Computed values

Compound; Method; Remark; Result
Pm-3m YZn(110) on Pnma ScAlO3(100); r²SCAN+rVV10; this method failed a lab check: work of separation; work of separation 2.08 J/m²
Cmcm KCuO2(110) covered by Fm-3m Xe(110); r²SCAN+rVV10; -; "work of separation 0.144 J/m²; shortest interatomic distance across the interface 3.62 Å; interface dipole potential step ΔV 0.207 eV"
P42/mnm SnO2(110) covered by Fddd RuAl2(111); r²SCAN+rVV10; -; "work of separation 2.23 J/m²; shortest interatomic distance across the interface 1.73 Å; interface dipole potential step ΔV -1.52 eV"
R-3m Cs2O(0001) covered by Fm-3m MgO(100); r²SCAN+rVV10; -; "work of separation 0.245 J/m²; shortest interatomic distance across the interface 3.66 Å; interface dipole potential step ΔV 0.222 eV"
Fm-3m Au(111) on top of Cm ScAl3N4(010) [wurtzite (11-20)]; r²SCAN+rVV10 with HSE06 band edges; this method failed a lab check: a barrier's change between two metals on one substrate; "ΦBn 2.81 eV; ΦBp 2.23 eV"
Cmc21 ZrGeTe4(010) covered by P42/mnm IrO2(100); r²SCAN+rVV10; this method failed a lab check: work of separation; work of separation 0.677 J/m²
Fm-3m Mg2Si(111) covered by P-3m1 CaI2(0001); r²SCAN+rVV10; -; "work of separation 0.240 J/m²; shortest interatomic distance across the interface 3.18 Å; interface dipole potential step ΔV -0.392 eV"
Fd-3m La2Zr2O7(110) covered by Fd-3m Si(110); r²SCAN+rVV10; -; "work of separation 1.36 J/m²; shortest interatomic distance across the interface 1.72 Å; interface dipole potential step ΔV 2.17 eV"
monolayer Bi2Te3 on Mo(110); r²SCAN+rVV10; the sheet didn't stay whole; "work of adhesion W_adh for rigid separation 3.83 J/m²; out-of-plane spacing between the 2D layer and the electrode 2.15 Å; WF of the contact 4.69 eV; vacuum level change (sheet-covered minus bare surface) -0.129 eV"
C2/c CaGa4O7(100) on Pbca PdSe2(001); r²SCAN+rVV10; -; "work of separation 0.599 J/m²; shortest interatomic distance across the interface 2.34 Å; interface dipole potential step ΔV 1.14 eV"
Fm-3m ThN(100) covered by Pm-3m TbHg(100); r²SCAN+rVV10; -; "work of separation 2.80 J/m²; shortest interatomic distance across the interface 2.34 Å; contact potential difference (CPD) 0.861 eV"
R-3m NaErS2(0001)/Cmcm Ta3N5(001); r²SCAN+rVV10 with HSE06 band edges; 4f levels left out; "valence band step from the substrate to the film -0.710 eV; conduction band step from the substrate to the film 0.194 eV"